Computed values

Compound & Symmetry & Theory & Result \\
\hline
B1 Hf2 Si3 Zr3 & P6₃/mcm & r²SCAN & mass per unit volume 7.79 g/cm^3; formation energy with respect to competing phases 90 meV/atom; E_coh 6.40 eV/atom; DOS(EF) 0.60 per eV per atom \\
Ir5 Li25 Lu6 & P4/mmm & r²SCAN & mass per unit volume 5.07 g/cm^3; formation energy with respect to competing phases 28 meV/atom; E_coh 3.09 eV/atom; DOS(EF) 0.47 per eV per atom \\
Al1 Ge1 Sr1 & P6₃/mmc & GGA-PBEsol & mass per unit volume 4.21 g/cm^3; DOS(EF) 0.45 per eV per atom \\
Cl1 Hg1 Sr1 & P4/nmm & r2SCAN+rVV10 & mass per unit volume 6.52 g/cm^3; formation energy with respect to competing phases 160 meV/atom; E_coh 2.92 eV/atom; DOS(EF) 0.33 per eV per atom \\
Ac1 Li1 Po2 & R3̄m & r2SCAN+rVV10 & mass per unit volume 7.57 g/cm^3; formation energy with respect to competing phases 38 meV/atom; E_coh 3.91 eV/atom \\
SrGa2Se4 & P4/nbm & r²SCAN & mass per unit volume 4.76 g/cm^3; formation energy with respect to competing phases 10 meV/atom; E_coh 3.74 eV/atom \\
CaMnAsH & P4/nmm & r²SCAN & mass per unit volume 4.21 g/cm^3; formation energy with respect to competing phases -38 meV/atom; E_coh 3.49 eV/atom \\
Ag1 Ba1 Cu1 & Pmma & r²SCAN & mass per unit volume 6.27 g/cm^3; formation energy with respect to competing phases 46 meV/atom; E_coh 3.07 eV/atom; DOS(EF) 0.41 per eV per atom \\
Cs1 F3 Ge1 & R3m & r²SCAN & mass per unit volume 4.09 g/cm^3; formation energy with respect to competing phases 98 meV/atom; E_coh 4.06 eV/atom \\
Bi1 Cl1 & C2/m & r2SCAN+D4 & mass per unit volume 6.38 g/cm^3 \\
B6 Rb1 & Pm3̄m & r²SCAN & mass per unit volume 3.23 g/cm^3; formation energy with respect to competing phases -9 meV/atom; E_coh 5.42 eV/atom; DOS(EF) 0.19 per eV per atom \\
In3 Se4 & R3̄m & r2SCAN+rVV10 & mass per unit volume 6.22 g/cm^3; formation energy with respect to competing phases 11 meV/atom; E_coh 3.34 eV/atom; DOS(EF) 0.14 per eV per atom \\
MnSnO3 & R3c & r2SCAN+U & mass per unit volume 6.23 g/cm^3; formation energy with respect to competing phases 14 meV/atom \\
Na3N & Pm-3m & r²SCAN & mass per unit volume 1.32 g/cm^3; formation energy with respect to competing phases 248 meV/atom; E_coh 1.81 eV/atom; DOS(EF) 0.11 per eV per atom \\
Nb1 S6 Ti1 & Pm & rev-vdW-DF2 & mass per unit volume 3.80 g/cm^3; formation energy with respect to competing phases 10 meV/atom; DOS(EF) 0.20 per eV per atom \\
Al2 Ge1 S4 & P3̄m1 & r2SCAN+rVV10 & mass per unit volume 2.85 g/cm^3; formation energy with respect to competing phases 106 meV/atom; E_coh 4.29 eV/atom \\